Computed values

[DFT-PBE] Si4C3Ge in #115: electronic density of states near the Fermi level (within about 0.2 eV) = 0.181 states/eV per atom
[DFT-PBE] LiAg2 in P-62m, -3.6% uniaxial strain along [1-100] (remark: doubtful: the k-mesh, or the interpolation on it, may be too coarse): electronic density of states near the Fermi level (within about 0.2 eV) = 0.253 states/eV per atom
[DFT-PBEsol] Pb2MnN2 in #139: electronic density of states near the Fermi level (within about 0.2 eV) = 0.246 states/eV per atom, maximum site-projected spin moment = 3.063 μ_B
[DFT (LDA)] TiWRu2 in P4/mmm: electronic density of states near the Fermi level (within about 0.2 eV) = 0.723 states/eV per atom, ⟨vF⟩ = 4.520 10⁵ m/s
[DFT-PBE] WPb2 in P6222: electronic density of states near the Fermi level (within about 0.2 eV) = 0.718 states/eV per atom
[DFT-r2SCAN] Ir2CoNiSi4 in #6, strained +5.4% in shear between [001] and [010] (remark: doubtful): electronic density of states near the Fermi level (within about 0.2 eV) = 0.222 states/eV per atom
[SCAN] TiRuPb in #189, at a pressure of 2 GPa: electronic density of states near the Fermi level (within about 0.2 eV) = 0.596 states/eV per atom
[DFT-PBEsol] CdAl4 in #166, +1% uniaxial deformation along [11-20] (remark: doubtful): electronic density of states near the Fermi level (within about 0.2 eV) = 0.429 states/eV per atom
[DFT-PBE] Sr2TiBiO6 in #123, in the Sr2TiTaO6 lattice: electronic density of states near the Fermi level (within about 0.2 eV) = 0.084 states/eV per atom
[SCAN] GdCo2GeSi in #107: electronic density of states near the Fermi level (within about 0.2 eV) = 0.487 states/eV per atom, near-EF spin polarization = 6.71 %, maximum site-projected spin moment = 6.925 μ_B
[revTPSS] TaMoCo2 in #65, strained +3.6% in shear between [001] and [100] (remark: doubtful: the k-mesh, or the interpolation on it, may be too coarse): electronic density of states near the Fermi level (within about 0.2 eV) = 0.902 states/eV per atom, ⟨vF⟩ = 4.051 10⁵ m/s
[revPBE] WTiSe3Te, sheet, -0.75% biaxial strain in its plane: electronic density of states near the Fermi level (within about 0.2 eV) = 0.539 states/eV per atom
[RPBE] rock-salt HfN in Fm-3m: electronic density of states near the Fermi level (within about 0.2 eV) = 0.320 states/eV per atom, ⟨vF⟩ = 10.41 10⁵ m/s
[DFT-PBEsol] SbVTe4, nanosheet, uniaxial strain of +1.5% in the sheet plane, transverse to the shortest primitive vector: electronic density of states near the Fermi level (within about 0.2 eV) = 0.513 states/eV per atom, near-EF spin polarization = 37.67 %, maximum site-projected spin moment = 1.190 μ_B
[LDA (VWN)] Ti3Zn in #25, (001) in-plane biaxial strain of -1.5%: electronic density of states near the Fermi level (within about 0.2 eV) = 1.089 states/eV per atom, ⟨vF⟩ = 1.597 10⁵ m/s
[DFT (LDA)] Pd2InSb in Pmma: electronic density of states near the Fermi level (within about 0.2 eV) = 0.402 states/eV per atom